| formula | symmetry | functional | remark | theoretical energy gap [eV] |
|---|---|---|---|---|
| HgAsO₃ | No. 162 | DD-r2SCANH with spin-orbit coupling | - | 3.42 |
| Ge₂As₂Te₅ | No. 164 | rev-vdW-DF2 | - | 0.21 |
| CoTaB | No. 59 | r2SCAN+rVV10 | - | 0.00 |
| AgZn3GaS5 | P1 | r2SCAN+rVV10 | - | 2.18 |
| HoSbTe₃ | No. 166 | HSE06 | 4f levels left out | 1.08 |
| Ru₁₁CoO₄₈ | No. 1 | HSE06 | - | 2.85 |
| ordered Sn₀.₅Ge₀.₅O₂ | No. 113 | HSE06 | - | 3.09 |
| Al₁₁Ti₅ | No. 99 | r2SCAN | - | 0.00 |